Simulation summary

Formula  System  Theory  Remark  Result
cluster of 4 copper atoms on a silanized, (101)-oriented α-cristobalite SiO2 substrate with 2.4 trimethylsilyloxy and 2.4 OH groups per square nanometre  lowest form found, unreacted with the surface  rev-vdW-DF2  the same calculation in r2SCAN+rVV10 missed its lab check; an atom lies within the surface; may include a change of the surface itself; includes the cost of raising sunken adatoms to the surface  −E_form per atom of the adsorbed cluster, relative to isolated adatoms (positive = stable) 1.43 eV; adatom detachment energy (one atom, final state an isolated adatom) 2.22 eV
gaseous GeO(OH)2  name: dihydroxooxogermanium  ωB97M-V//ωB97X-D3(BJ)  not checked against measurements  ionisation energy (vertical) 10.61 eV; adiabatic ionization potential 10.16 eV; electron affinity (vertical) 0.24 eV; adiabatic electron affinity EA_ad 1.48 eV; vertical detachment energy of the anion 2.81 eV
single antimony atom on the (110) face of molybdenum  unreacted with the surface  DFT-PBEsol  the same calculation in r2SCAN+rVV10 missed its lab check  binding energy relative to the free atom (positive = bound) 5.03 eV
adsorbed Pt cluster of size n = 4 on Ir(111)  lowest flat-lying form  r2SCAN+rVV10  -  shortest Pt-Pt bond length in the cluster 2.59 angstrom; shortest bond length to surface Ir 2.55 angstrom; Σq_Bader over the cluster atoms -0.53 e; cluster net spin magnetic moment from Hirshfeld analysis 0.0 μ_B; adhesion energy relative to the free cluster frozen in its supported geometry (positive = bound) 12.90 eV
isolated system of one neutral lutetium atom and one neutral osmium atom  lowest electronic state found, spin-unrestricted  scalar-relativistic r2SCAN  -  mean-square total spin ⟨S²⟩ at a distance of 1.6 Å 0.76; mean-square total spin ⟨S²⟩ at a distance of 1.8 Å 0.76; mean-square total spin ⟨S²⟩ at a distance of 2 Å 0.79
otherwise H-covered Si(110)  reaction Ge2H6(g) → Ge2H5* + H* (dissociative adsorption) at two top atoms that surface each other across a trough (bare Si and bare Si), 1.25 nm² cell  RPBE//r2SCAN+rVV10  r2SCAN+rVV10 missed its lab check on barriers; a barrierless path may exist  barrier height referenced to the adsorbed state 0.02 eV; E_TS − E(separated reactants) 0.26 eV; reverse activation energy 2.21 eV; energetic span of the reaction path (largest rise from any state to a later one) 0.26 eV
NH2NH(a) → NHNH(a) + H(a) on the Ni(111) facet  -  rev-vdW-DF2  -  stretched N-H bond length in the TS geometry (bond breaking) 1.49 angstrom; absolute value of the transition-state imaginary frequency, frozen slab 1224 cm^-1; Bader charge on the adsorbate in the transition state (net) -0.40 e; zero-point vibrational energy correction to the forward reaction barrier -0.28 eV
aqueous-phase scission of the germanium–silicon bond in GeF3-SiH3 (a molecular model for SiGe) by the HF2⁻ ion  3 further explicit waters, etchant at 1 mol/L, associative path  ωB97M-V/C-PCM//B3LYP-D4  this method missed its lab check  complexation free energy at 25 °C (reactant complex minus separated reactants) 30.1 kJ mol⁻¹; ΔG of the first intermediate (adduct) vs. separated reactants at 25 °C -6.4 kJ mol⁻¹; Gibbs free energy of TS2 (Ge–F bond formation with H transfer) relative to the separated reactants at 25 °C 1.8 kJ mol⁻¹; free energy of intermediate 2 (an adduct) with respect to the isolated reactants at 25 °C 4.0 kJ mol⁻¹; Gibbs free energy change from the isolated reactants to the third transition state (coupled Ge-Si cleavage and H transfer) at 25 °C 130.1 kJ mol⁻¹; Gibbs free energy of the product complex relative to the separated reactants at 25 °C -52.8 kJ mol⁻¹
monoclinic (P21/c) ZrO2 with Sr on 6.25% of the cation sites and Mo on 6.25% of the cation sites  stress-free, one quasi-random Zr28Sr2Mo2O64 cell  DFT-r2SCAN  -  mean static k value at fixed strain 23.5; lowest principal static dielectric constant at constant strain 18.5; intermediate principal static dielectric constant at constant strain 24.5; highest principal component of the static clamped-strain permittivity 27.4
H_i defect in amorphous In-Ga-Zn oxide, cation ratio In:Ga:Zn = 1:4:1  -  DFT-HSE06  a learned potential made the glass; not checked against measurements; the RPA puts such levels lower in energy  standard deviation across samples of the (+1/-1) charge transition level, using the most stable site for each charge state (hydride only for charge -1) 0.19 eV
the gas-phase reaction NH2Br → NH2 + Br  -  a collision-limit estimate on PBE0-D3(BJ)  not checked against measurements  maximum possible log10 k∞ at 200 °C, k∞ in s⁻¹ -7.1; maximum possible log10 k∞ at 300 °C, k∞ in s⁻¹ -3.0; maximum possible log10 k∞ at 400 °C, k∞ in s⁻¹ -0.2
single Cu adatom at an Ag-substituted B-type step of Cu(111), with every second edge atom replaced by Ag  -  transition-state theory on r2SCAN+rVV10  this method missed its lab check on barriers; the adatom is metastable, as it's lower once it enters or rearranges the surface; the added element's arrangement is assumed  single-path hop rate of a step-attached adatom along the step foot at 25 °C 890 s⁻¹; single-path hop rate of a step-attached adatom along the step foot at 100 °C 71000 s⁻¹; single-path hop rate of a step-attached adatom along the step foot at 250 °C 1e+07 s⁻¹; single-path hop rate of a step-attached adatom along the step foot at 400 °C 1.6e+08 s⁻¹